First-principles data

With r2SCAN+rVV10 on rev-vdW-DF2 geometries, we obtain for an ordered monolayer of the amine C8H19N (R-NH2 → RNH2*, R = octyl) on bare Co(0001) surface (coverage 5.44 molecules nm⁻², 2 per surface cell) (remark: not checked against measurements; uncertain by about 0.2 μB) an adsorption-induced change in the spin magnetic moment of the ferromagnetic slab of -0.1 μB per molecule.